DFT results

With r²SCAN, we obtain for a neutral aluminum monovacancy (V_{Al}) in Al12Hf35N25 (space group C2/m, no. 12) a total magnetic moment change ΔM upon vacancy formation of 0.00 μB.
Calculations on the (100) surface of Cs4B5C25 (space group Amm2) with r²SCAN yield a surface energy σ of 0.31 J m⁻².